Computed values

AlBN2 (space group Pmc21), point defect Hg(Al), 12.5% Hg doping by PBEsol → net spin moment of the cell 0.974 μB, largest spin moment on one atom 0.164 μB
Cd3BeS3Se (space group R3m), point defect As(Se), on 1 of 4 sublattice sites by AM05 (remark: doubtful: the moment doesn't fit the electron count, so bands are partly filled on this k-mesh) → net spin moment of the cell 0.821 μB, largest spin moment on one atom 0.182 μB
InAlS3 (space group R32), point defect Zn(In), on 1 of 6 sublattice sites by PBE+D3(BJ) (remark: doubtful) → net spin moment of the cell 1 μB
Cd3Zn3TeS2Se3 (space group P31m), neutral point defect V(Cd), supercell of 36 atoms by PBE0 (remark: doubtful) → net spin moment of the cell 2 μB
SnSi5 (space group P3m1), neutral point defect V(Sn), supercell of 24 atoms by SCAN (remark: doubtful) → net spin moment of the cell 0.402 μB, largest spin moment on one atom 0.036 μB
chalcopyrite MgSiN2, neutral point defect Mg(Si), supercell of 32 atoms by r2SCAN → net spin moment of the cell 2 μB, largest spin moment on one atom 0.262 μB
In4PAs3 (space group Amm2), point defect Sn(As) (site 2 of 2), 8.33% Sn doping by PBEsol (remark: doubtful) → net spin moment of the cell 0.002 μB, largest spin moment on one atom 0.000 μB
ZnLa2TiO6 (space group R-3), neutral point defect V(La), supercell of 30 atoms by PBE (remark: doubtful: the moment doesn't fit the electron count, so bands are partly filled on this k-mesh) → net spin moment of the cell 2.236 μB, largest spin moment on one atom 0.287 μB
Cd3Al2SnO8 (space group Cm), neutral point defect V(Cd) (site 2 of 3), supercell of 28 atoms by r2SCAN → net spin moment of the cell 2 μB, largest spin moment on one atom 0.283 μB
Ga4Al4P7As (space group P3m1), point defect Ge(P) (site 3 of 7), 14.3% Ge doping by WC (remark: doubtful) → net spin moment of the cell 0.330 μB, largest spin moment on one atom 0.085 μB
InGaZnO4 (space group R3m), neutral point defect V(Ga), supercell of 28 atoms by PBE → net spin moment of the cell 3 μB, largest spin moment on one atom 0.262 μB
La2Cl3I3 (space group Amm2), neutral La interstitial, 24-atom cell by r2SCAN+D3(BJ)-ATM → net spin moment of the cell 1.006 μB, largest spin moment on one atom 0.199 μB